DFT results

K₂NiCl₄ (potassium nickel chloride) (I4/mmm, tetragonal), (100) slab, 11.8 Å film | DFT-r2SCAN | nearest-neighbor distance averaged over all atoms: 2.600 Å | film thickness measured between the outermost atomic centers: 10.18 Å | shortest interatomic contact: 2.321 Å
211 MAX phase AlCNb₂, silver replacing aluminum, 12.5% Ag | DFT-PBEsol | N(E) within ~0.4 eV of EF: 0.410 states/eV per atom
intermetallic La₃Cu₂Sn₂(100) surface (Immm, orthorhombic), 4.4 Å film | DFT-HSE06 | total magnetic moment per atom: 0.13 μB/atom
Ge₂Pd₃Pt₃Si (P3, trigonal), neutral platinum vacancy defect, 27-atom cell, from the pure elements | optB88-vdW (remark: doubtful: it includes the strain energy of another functional's geometry) | energy of formation: 0.31 eV
V₂Pd₂C (vanadium palladium carbide) (R3̄m, rhombohedral), neutral boron interstitial, 35-atom cell | DFT-PBEsol | N(E) within ~0.4 eV of EF: 0.824 states/eV per atom
Au9Sn (C2/m), (100) surface, 14.0 Å film | DFT-PBEsol (remark: doubtful) | N(E) within ~0.2 eV of EF: 0.299 states/eV per atom
Zr4GeC2As (P-6m2), (11-20) surface, 6.7 Å film | HSE03 (remark: doubtful: it includes the strain energy of another functional's geometry) | surface energy per unit area: 2.03 J m⁻²
chalcopyrite copper aluminum disulfide, mercury replacing copper, 10% Hg | DFT-r2SCAN | total spin moment ms of the cell: 1 Bohr magnetons | maximum atom-resolved spin moment: 0.275 Bohr magnetons
Ba₂BrCl₃H₂ (Pm, monoclinic) | DFT-PBEsol (remark: doubtful) | conduction-band effective mass: 0.61 mₑ
intermetallic YbNiAl(101̄0) surface (P6̄2m, hexagonal), 17.1 Å film | DFT-HSE06 | calculated VBM–CBM gap: 0.00 eV
intermetallic CaPd₆Cu₆ (C2/m, monoclinic) | DFT-PBEsol | N(E) within ~0.4 eV of EF: 0.402 states/eV per atom
D022 Pd₃V (I4/mmm, tetragonal), molybdenum replacing vanadium, 1 in 8 | DFT-PBEsol (remark: doubtful) | N(E) within ~0.4 eV of EF: 0.847 states/eV per atom | spin polarization P close to the Fermi level: 13.24 % | total spin moment ms of the cell: 1.721 Bohr magnetons | maximum atom-resolved spin moment: 1.092 Bohr magnetons
intermetallic Sr₂NiCu, film with its surfaces parallel to the (101̄0) planes, about 7 Å thick (on the ordered crystal's own axes) | DFT-HSE06 | work function φ: 2.81 eV
La₃NiAlS₇ (lanthanum nickel aluminum sulfide) (P6₃, hexagonal) | HSE12s (remark: not the ground state) | calculated maximum gap around the Fermi energy: 3.322 eV | calculated energy gap between occupied and unoccupied states: 3.322 eV | maximum atom-resolved spin moment: 1.687 Bohr magnetons
rock-salt plutonium monoselenide | DFT-r2SCAN | N(E) within ~0.4 eV of EF: 1.200 states/eV per atom | spin polarization P close to the Fermi level: 80.58 % | maximum atom-resolved spin moment: 5.222 Bohr magnetons
BaMg₂MnSe₄ (barium magnesium manganese selenide) (P2₁/m, monoclinic), neutral barium vacancy defect, 32-atom cell | DFT-PBEsol | average displacement of first-nearest-neighbor atoms away from the defect site: 0.044 Å | maximum host-atom displacement Δr_max: 0.297 Å
Zr₂Si (dizirconium silicide) (I4/mcm, tetragonal), rhenium replacing silicon, 25% Re | DFT (LDA) | N(E) within ~0.4 eV of EF: 0.914 states/eV per atom
intermetallic SrHgSn (Cmc2₁, orthorhombic) | r²SCAN+SOC | N(E) within ~0.4 eV of EF: 0.173 states/eV per atom
ScNi9Ge2 (P4/mmm) | DFT-PBEsol | N(E) within ~0.4 eV of EF: 0.797 states/eV per atom
intermetallic Mg₂YPd (Cmcm, orthorhombic), copper replacing palladium, 1 in 6 | DFT (LDA) | N(E) within ~0.4 eV of EF: 0.586 states/eV per atom
BrClITi (P2₁/m, monoclinic) | r²SCAN+D3(BJ) (remark: doubtful: the cell's symmetry or starting geometry may have kept it from a lower structure) | calculated VBM–CBM gap: 0.00 eV
FeCo₃Rh₄As₈ (iron cobalt rhodium arsenide) (Cm, monoclinic) | DFT (LDA) | calculated VBM–CBM gap: 0.00 eV
Cd3Zn2Se2Te3 (Imm2) | Stillinger-Weber (force field) | min. optical phonon freq. at Γ (imag. as negative): 42.39 cm-1
CaScAu4 (P4/mmm), (110) surface, 10.1 Å film | DFT-HSE06 | calculated VBM–CBM gap: 0.00 eV